AlI2 adsorbed on Cu(111) was studied in rev-vdW-DF2, where its nearest-neighbour Al_ads–Cu_surf distance equals 2.44 Å, its nearest-neighbour I_ads–Cu_surf distance equals 2.75 Å and its largest Al-I bond length inside the adsorbate equals 2.89 Å.
A Ga(N) center in α-GaN (charge +2, spin 1, about C3v symmetry, nucleus: Ga with 3 N at 1.90 to 1.92 Å and 1 Ga at 2.37 Å, 2.37 Å from the atom with the most spin, mean of 3 alike) was studied in r²SCAN on HSE06 geometries, where its ⁶⁹Ga quadrupolar coupling constant CQ equals 39.4 MHz and its local spin population from Voronoi analysis equals 0.166 electrons.
the reaction SiIOH* → SiOH* + I* on Si-terminated Mo3Si(110) was studied in harmonic transition-state theory on rev-vdW-DF2 (remark: this method missed its lab check on barriers), where its log10 k_fwd (s⁻¹) at 200 °C equals 11.5, its log10 k_fwd (s⁻¹) at 300 °C equals 11.7, its log10 k_fwd (s⁻¹) at 400 °C equals 11.9 and its log10(k_rev/s⁻¹) at 300 °C, per site at unit coverages equals 10.9.
Within HSE06, a H(i) center in periclase (MgO) (charge 0, spin 1/2, about Td symmetry, nucleus: H with 4 Mg at 1.86 to 1.87 Å and 4 O at 1.92 to 1.93 Å, part of the defect and with the most spin) (remark: this charge is never the stable one) is found to have a smallest-magnitude principal value of the ¹H hyperfine tensor of 1211 MHz, a ¹H A-tensor principal component of second-largest magnitude of 1211 MHz and a ¹H A-tensor principal component of greatest magnitude of 1211 MHz.
An O atom (bonded to 3 In; to 3 In and 1 Zn without the defect; 2.49 Å from the defect) at interstitial H (charge -1; as H on metal; nearest metals Zn at 1.6 Å, Zn at 1.8 Å, In at 2.9 Å, Zn at 3.0 Å and In at 3.3 Å) in amorphous In-Ga-Zn oxide (In:Ga:Zn = 1:1:4) was studied in LAK on r²SCAN geometries (remark: such values missed their lab check; a learned potential made the glass; usually not the lowest form at this charge), where its C_Q(¹⁷O) equals 4.15 MHz.
Within r²SCAN+rVV10, a short-circuited NiSi2(111)/AlN(0001)/NiSi2(111) capacitor with a wurtzite film and Si-terminated electrodes (8 cation planes thick, fluorite-type NiSi2 strained to fit the film, abrupt single-domain model, planes counted from the interface that the polarization points away from) (remark: not checked against measurements; the electrode is strained by up to 5.8%; an electrode reconstructed) is found to have an out-of-plane polar displacement of cations relative to anions in cation layer 1 of 0.58 Å, an out-of-plane polar displacement of cations relative to anions in cation layer 2 of 0.60 Å, an out-of-plane polar displacement of cations relative to anions in cation layer 3 of 0.60 Å, an out-of-plane polar displacement of cations relative to anions in cation layer 4 of 0.60 Å, an out-of-plane polar displacement of cations relative to anions in cation layer 5 of 0.60 Å and an out-of-plane polar displacement of cations relative to anions in cation layer 6 of 0.60 Å.
Ta at the coincidence interface between Ru(0001) and β-Si3N4(0001) (areal solute density 1/1.58 nm⁻², commensurate 25:3 surface cells, θ = 30°, ε(Si3N4) = 2.6%, 2.6%) was studied in r2SCAN (remark: not checked against measurements; an idealized interface, with no sites tried inside the Si3N4), where its surface segregation energy, substitutional solute in bulk Ru to the Ru fracture surface, negative if bound equals -0.53 eV.
V_O with 2 N substituted for 2 adjacent O near the amorphous SiO2/amorphous InGaZnO4 interface (model 2) (in the amorphous InGaZnO4, 1.3 Å away from interface 2) was studied in HSE06 (remark: one site in one model; the defect moves or rebonds away from this site; this method missed its lab check), where its Fermi contact coupling of 14N at the atom carrying the most spin, charge state +3 equals 23.9 MHz.
Within harmonic transition-state theory on RPBE//rev-vdW-DF2, CH2C(O)CHC(C)O(ads) → CC(O)CHCO(ads) + CH2(ads) on Co(0001) is found to have a log10 k_fwd (s⁻¹) at 200 °C of 3.7, a log10 k_fwd (s⁻¹) at 300 °C of 5.4, a log10 k_fwd (s⁻¹) at 400 °C of 6.6 and a log10(k_rev/s⁻¹) at 300 °C, per site at unit coverages of 8.2.
Within PBEsol, randomly placed Al atoms on Hf sites in HfN (Fm-3m) (2.9 per 100 lattice sites, or 6% of the Hf sites) is found to have a r.m.s. atomic displacement √⟨u²⟩ relative to the lattice sites of 0.05 Å and a largest principal strain against the perfect crystal at equal volume (in any cell, uncertain by up to 2 points) of 0.2 %.
Within transition-state theory on ωB97M-V//r²SCAN+rVV10 with a CCSD(T) cluster correction, the reaction Si2H6(g) + H* → SiH3* + SiH4(g) (exchange with a surface group; the molecule's Si atom gives one of its own H atoms to the leaving group, and takes the surface's) at a surface Si atom on hydrogen-passivated silicon (001) 2×1 surface with one buried Ge atom just under the reaction site (surface cell area 2.36 nm²) (remark: not checked against measurements) is found to have a log₁₀ of the rate of crossing the barrier from the gas, per free site, in s⁻¹, at p = 1 Torr and T = 400 °C of -9.6, a log₁₀ of the rate of crossing the barrier from the gas, per free site, in s⁻¹, at p = 1 Torr and T = 600 °C of -6.8, a log₁₀ of the rate of crossing the barrier from the gas, per free site, in s⁻¹, at p = 1 Torr and T = 800 °C of -5.0, a log₁₀ of the rate of crossing the barrier from the gas, per free site, in s⁻¹, at p = 1 Torr and T = 1000 °C of -3.7, a base-10 logarithm of the rate constant (s⁻¹) at 400 °C, with the adsorbed state as the initial state of -2.3 and a base-10 logarithm of the rate constant (s⁻¹) at 600 °C, with the adsorbed state as the initial state of 1.2.
Within r²SCAN+rVV10//rev-vdW-DF2, the dissociation of adsorbed PO into adsorbed O and P on Ru(0001) (remark: the same calculation in rev-vdW-DF2 missed its lab check) is found to have a barrier height from the adsorbed reactant to the transition state of 0.88 eV.